DFT results

Compound	Space group	Method	Remark	Result
LiNaAg₂Se₂ (lithium sodium silver selenide)	P3̄m1, #164	r2SCAN meta-GGA	-	hole effective mass (harmonic mean over directions) 0.202 m_0
NbCoSi	F-43m	EV93	-	hole effective mass (harmonic mean over directions) 0.566 m_0
titanium orthosilicate	I4̄m2, #119	r2SCAN meta-GGA	doubtful	hole effective mass (harmonic mean over directions) 1.643 m_0
CdPb4S5	Immm	DFT (PBEsol)	-	hole effective mass (harmonic mean over directions) 0.361 m_0; arithmetic mean of the Voigt and Reuss shear moduli 27.64 GPa; modulus of elasticity (Hill average) 72.22 GPa; isotropic Poisson ratio (VRH) 0.306; polycrystalline P-wave velocity 3.643 km s⁻¹
CaGa₂Te₄ (calcium gallium telluride)	P4̄2m, #111	AK13	doubtful	hole effective mass (harmonic mean over directions) 1.442 m_0
Sc₂SiGeO₇	Cm, #8	EV93	doubtful	hole effective mass (harmonic mean over directions) 3.111 m_0
SrBaPF	P4/nmm, #129	r2SCAN meta-GGA	-	hole effective mass (harmonic mean over directions) 1.309 m_0
Zn₃Hg₂Se₄Te	R3m, #160	r2SCAN+D3(BJ)	doubtful: the gap is so narrow that the bands may be inverted	hole effective mass (harmonic mean over directions) 0.104 m_0
AuNaCs₃I₂Cl	Pm, #6	AK13	doubtful	hole effective mass (harmonic mean over directions) 5.827 m_0
CaTl₂Cl₄ (calcium thallium chloride)	C2/m, #12	DFT (PBEsol)	-	hole effective mass (harmonic mean over directions) 1.062 m_0; arithmetic mean of the Voigt and Reuss shear moduli 8.26 GPa; modulus of elasticity (Hill average) 20.47 GPa; isotropic Poisson ratio (VRH) 0.239; polycrystalline P-wave velocity 2.239 km s⁻¹
TiSnS₄ (titanium tin sulfide)	P3m1, #156	r2SCAN+D3(BJ)	doubtful	hole effective mass (harmonic mean over directions) 0.279 m_0
ZnK₂GeO₄	I4̄, #82	r2SCAN+D3(BJ)	-	hole effective mass (harmonic mean over directions) 2.370 m_0